DFT results

According to DFT-PBEsol, monoclinic ordered Cd0.25Hg0.75S0.25Se0.5Te0.25 [Cm, No. 8] has a speed of sound (shear waves, polycrystal) of 1.410 km s⁻¹ and a ΘD (elastic) of 153.9 K.
According to DFT (LDA), Cs3RbTlBr5 [P1] (remark: doubtful: it includes the strain energy of another functional's geometry) has a formation energy from the elements of -1.79 eV/atom.
According to DFT-PBEsol, AuCu4In3 [Pmm2] has a volume per atom of 17.7 Å³/atom.
According to PBEsol+D3(BJ), BaHfSb2O8 [P-3m1] (remark: doubtful) has a hole conductivity effective mass (directional harmonic mean) of 2.733 m_e.
At the DFT-HSE06 level, orthorhombic SrMgGe [Pnma, No. 62] shows a computed bandgap of 0.40 eV.
At the DFT-r2SCAN level, tetragonal ordered CuNiAs0.5P0.5 [P4mm, No. 99] shows a mass density of 7.665 g/cm^3, a mean nearest-neighbor separation of 2.314 Å, a lattice parameter a of 3.673 Å, a lattice parameter c of 5.626 Å and an average distance from the Cu site to its first coordination shell of 2.731 Å.
According to DFT-r2SCAN, rhombohedral Zr3Si4C7 [R3m, No. 160] has a formation energy from the elements of -0.15 eV/atom.
At the HSE12s level, orthorhombic PtGe (+3% biaxial strain in the (001) plane, other dimensions held) shows a mean density of states in a window of roughly ±0.2 eV centred on EF of 0.206 states/eV per atom, an energy relative to the unstrained structure of 31.26 meV per atom and a half-trace of the in-plane stress tensor (compression negative) of 9.451 GPa.